compound, space group, system, method, remark, result
ordered In2BiSe0.5S0.5, I-4m2, -, DFT-PBEsol, -, mean atomic volume 26 Å³/atom
SrCaPb2Te4, Imma, Imma order with 46% unlike pairs, evGW0@r2SCAN, -, theoretical E_g 2.6 eV
Ag2CuSnTe4, C2, -, DFT (LDA), -, electronic DOS in a window of about ±0.4 eV centered on the Fermi energy 0.477 states/eV per atom
MoVSSe3, P3m1, -, DFT (LDA), -, electronic DOS in a window of about ±0.2 eV centered on the Fermi energy 0.579 states/eV per atom
ordered Hf0.2Ti0.8N, I4/mmm, uniaxial strain ε = +0.75% along [110], DFT-HSE06, -, mean atomic volume 10 Å³/atom
AgSi2Bi2As, Cc, -, DFT-PBEsol, -, mean atomic volume 27 Å³/atom
SnPdTe3Se, P3m1, -, PET-OMAD-S (machine-learned potential), -, c44 14.02 GPa; Poisson's ratio from the Hill-averaged bulk and shear moduli 0.381; v_L (polycrystal) 3.335 km s⁻¹; aggregate shear-wave velocity V_S 1.461 km s⁻¹; Θ_D (elastic) 167.4 K
CdZn5S5Se, P3m1, -, PET-OMAD-S (machine-learned potential), -, compression modulus 70 GPa
Pd3AuIn5Sn3, Cm, -, SevenNet-0 (machine-learned potential), -, formation energy from the elements -0.4 eV atom⁻¹
Ru3Cu, Pmm2, -, DFT-r2SCAN, -, density ρ 11.54 g/cc; mean nearest-neighbour distance 2.587 Å; a-axis length 2.702 Å; b 4.226 Å; cell length c 4.622 Å; mean Cu-site bond distance (CN = 12) 2.647 Å
Mn2Co4GeSb, P4/mmm, -, DFT-HSE06, -, electronic DOS in a window of about ±0.2 eV centered on the Fermi energy 0.239 states/eV per atom; electron spin polarization in an energy window around E_F 27.43 %; largest single-site spin moment (m_max) 3.776 μ_B
Sr2TaNO3, Immm, under 6 GPa pressure, DFT-r2SCAN, doubtful, CBM effective mass 0.27 mₑ
PtNb2S6, P-1, "chemically ordered, Cm", r2SCAN+D3(BJ), -, electronic DOS in a window of about ±0.4 eV centered on the Fermi energy 0.415 states/eV per atom; energy difference ΔE with respect to the C2/m ordered configuration -0.001 meV per atom
IrSi2, Fm-3m, on the lattice of CoSi2, DFT (LDA), -, electronic DOS in a window of about ±0.2 eV centered on the Fermi energy 0.245 states/eV per atom; average Fermi velocity 10.64 10⁵ m/s
C3HClTe3, P21/c, -, r2SCAN+D3(BJ), -, shortest H nearest-neighbour distance 1.084 Å; largest H–ligand distance in the first coordination shell 1.084 Å
CsCl-type IrAl, -, uniaxial strain ε = +1.5% along [001], DFT-PBEsol, -, mean atomic volume 13 Å³/atom